dried amorphous SiO2, with strained, exposed Si and 1.4 free OH per nm², N atom (bonded to 2 H and C, and to Si of the surface; donating an H bond to O) of intact adsorbed (3-aminopropyl)triethoxysilane, coverage 0.69 per nm²; r2SCAN ΔSCF on r2SCAN+rVV10 geometries (remark: its lab check passed, but had no case like this; one small patch, and a learned potential made the glass; the surface is metastable, as it has a lower form); N 1s binding energy (referenced to the vacuum level of the adsorbate-free surface, calibrated to one measured line): 406.95 eV
a-InGaZnO (In:Ga:Zn = 2:1:2), In atom (bonded to 5 O; 2.52 Å from the defect) at an O vacancy with one H 3.2 Å away (charge -1; as H on metal; the missing O was bonded to 1 In, 1 Ga and 2 Zn; the metals nearest to the vacant site are Ga at 1.5 Å, In at 1.9 Å, Zn at 2.2 Å, In at 3.0 Å and In at 3.6 Å); HSE06 on r2SCAN geometries (remark: such values missed their lab check, which had only other elements; a learned potential made the glass; metals trap two of the electrons, and in HSE06 such forms are almost never as stable as charge +1; the sign means little, as η is near 1); ¹¹⁵In C_Q: -350 MHz
amorphous InGaO_x (In/Ga = 1/1), O atom (bonded to 3 In; to 2 In and 1 Ga without the defect; 3.07 Å from the defect) at interstitial H (charge -1; as a hydroxyl; nearest metals Ga at 2.3 Å, Ga at 2.5 Å, In at 2.5 Å, In at 3.2 Å and In at 3.2 Å); DFT-r2SCAN (remark: not checked against measurements; a learned potential made the glass; metals trap two of the electrons, and in HSE06 such forms are almost never as stable as charge +1; includes a lasting rearrangement of the glass; without the cell's charged background, about 0.2 eV higher per unit of positive charge; with the core hole its sign may differ); O 1s XPS binding energy shift (initial-state approximation) referenced to the mean of all O sites in the defect-free film: -0.69 eV; initial-state ΔBE(O 1s) vs. the same atom without the defect: -0.77 eV
the aqueous equilibrium [Pd(C2H4NO2)(H2O)2]⁺ ⇌ [Pd(C2H4NO2)(OH)(H2O)] + H⁺, ligand, in any protonation state: glycinate; ωB97M-V/C-PCM//B3LYP-D4 with no outer waters and a literature proton hydration energy (remark: the same calculation in ωB97M-V/SMD missed its lab check; a structure keeps a stray imaginary mode); pKa value at 25 °C: 2.1
monoclinic ZrO2 [P21/c], Nb on Zr's site, net spin 0 μB at charge +1 and 1 μB at charge 0; HISS (remark: such values missed their lab check); spectral width of the emission at T = 0 K (e⁻ capture, initial q = +1): 0.63 eV
amorphous GaZnO_x (Ga/Zn = 1/2), Zn atom (bonded to 3 O and 1 H; to 4 O without the defect; 1.90 Å from the defect) at an O vacancy holding one H (charge -1; as H on metal; the missing O was bonded to 1 Ga and 3 Zn; nearest metals Zn at 1.8 Å, Zn at 1.9 Å, Ga at 2.3 Å, Zn at 2.4 Å and Zn at 3.3 Å); DFT-r2SCAN (remark: such values missed their lab check; a learned potential made the glass; metals trap two of the electrons, and in HSE06 such forms are almost never as stable as charge +1; includes a lasting rearrangement of the glass); ⁶⁷Zn quadrupolar coupling constant C_Q: 31.9 MHz; quadrupole asymmetry parameter η: 0.49
clean Si₀.₅Ge₀.₅(100)-p(2×2) with asymmetric dimers after uptake of 13.1 O/nm², in-plane supercell area: 1.23 nm2; r2SCAN+rVV10 (remark: a rebuilt layer, which a real surface needn't reach; from a provisional projection; one random arrangement of the alloy); mean ICOHP in the starting surface of the silicon–germanium back bonds that remain intact, surface Si subsequently bonded to 2 added O: -5.12 eV; bond-averaged ICOHP for intact back bonds from surface Si with 2 added O to neighboring Ge, after modification: -5.44 eV
rutile stannic oxide, vanadium interstitial, in the lowest-energy configuration along its migration path; DFT-HSE06 (remark: the supercell may bias an open shell's anisotropy; not checked against measurements); min eig(Pij), elastic dipole tensor, q = +3, EF − E_VBM = 0 (positive for expansion): 7.0 eV; middle eigenvalue of the elastic dipole tensor, charge state +3, EF at the valence band maximum (positive for lattice expansion): 10.3 eV; maximum eigenvalue of the elastic dipole tensor Pij for q = +3 and EF = E_VBM (positive = expansive): 19.5 eV
H-terminated Ge(111) (one H per surface Ge atom), ordered monolayer of the alkyne C12H5F17 (Ge-H* + R-C≡CH → Ge-CH=CHR*, R = 1H,1H,2H,2H-perfluorodecyl), 2.41 molecules/nm², 1 per cell; rev-vdW-DF2 (remark: this kind of calculation missed its lab check; such tilts were far too large); inclination of the molecular tails to the surface normal: 54 °
adsorbate-free Ru(0001), band of the Si-H stretch of SiH bonded to three Ru (one mode per cell) at the reacting site before the step Cl* + SiH3* → SiH3Cl (earlier: SiH3Cl dissociates at its bond to Cl), slab model with a cell area of 1.0 nm²; r2SCAN+rVV10; mean bond length ⟨r⟩ of the stretching bonds: 1.483 Å; Cartesian spring constant between the bonded atoms along the internuclear axis: 17.0 eV/Å²
a 6-layer stack of BN in Ab Bc Ab Ca Bc Ca stacking, sites lettered from the bottom, anions in capitals; r2SCAN+rVV10 (remark: not checked against measurements); ΔV (electrostatic potential averaged over atomic sites, layer 5 − layer 4, counted from the bottom): -123.2 mV; interlayer electron transfer from layer 4 up to layer 5: 3.27 ×10¹² cm⁻²; ΔV (electrostatic potential averaged over atomic sites, layer 6 − layer 5, counted from the bottom): 90.3 mV; interlayer electron transfer from layer 5 up to layer 6: -2.99 ×10¹² cm⁻²
In₂O₃ (amorphous), O atom (bonded to 3 In; 3.30 Å from the defect) at an O vacancy holding two H (charge +2; as one H on metal and a hydroxyl; the missing O was bonded to 3 In; nearest metals In at 2.2 Å, In at 2.3 Å, In at 2.4 Å, In at 3.2 Å and In at 3.2 Å); HSE06 on r2SCAN geometries (remark: such values missed their lab check; a learned potential made the glass); C_Q(¹⁷O): 4.09 MHz
a free-standing (201) film of 8 cation layers cut from antipolar orthorhombic (Pbca) HfO2, indexed on a 10.0 × 5.2 × 5.0 Å cell, with 3 H2O taken up on each face per 74 Å² cell; r2SCAN+rVV10 (remark: not checked against measurements); relative energy (references: bulk monoclinic P21/c and free H₂O, 0 K): 233.0 meV per cation; E_rel of the parent crystal (reference: bulk monoclinic P21/c): 24.0 meV per cation
gallium(III) nitride, complex of a Fe-for-Ga substitution and a Ge-for-Ga substitution, charge +1, spin 5/2, about Cs symmetry, nucleus: Ga with 4 N at 1.94 to 1.95 Å, 3.19 Å from the atom with the most spin, mean of 2 alike; DFT-HSE06 (remark: the isotropic part lacks core polarization); ⁶⁹Ga isotropic hyperfine coupling: 6.30 MHz; Ga-69 dipolar hyperfine constant A_dip (A∥ = A_iso + 2A_dip): 1.01 MHz
protolytic elimination of HI from TiHI₃ + H₂ to form TiH₂I₂ in the gas phase; collision-limit rate theory on PW6B95-D3(BJ)//ωB97X-D3(BJ) (remark: the same calculation in ωB97M-V missed its lab check on rates; no saddle was found, and the real rate may be far lower; the pair may lose H2 instead); log10 of an upper bound on the high-pressure-limit rate coefficient in cm³ molecule⁻¹ s⁻¹ at 100 °C: -33.4; log10 of an upper bound on the high-pressure-limit rate coefficient in cm³ molecule⁻¹ s⁻¹ at 200 °C: -27.9; log10 of an upper bound on the high-pressure-limit rate coefficient in cm³ molecule⁻¹ s⁻¹ at 300 °C: -24.2; log10 of an upper bound on the high-pressure-limit rate coefficient in cm³ molecule⁻¹ s⁻¹ at 400 °C: -21.7
O vacancy near the interface of HfO₂ on SiO₂ on Si(110), 0.1 Å into the amorphous HfO2 from interface 2, the first interface of SiO2 with HfO2, at a site bonded to 2 Hf + 1 Si; DFT-HSE06 (remark: one site in one model; this method missed its lab check); isotropic 29Si hyperfine parameter at the most spin-polarized atom in charge state +1: -888.6 MHz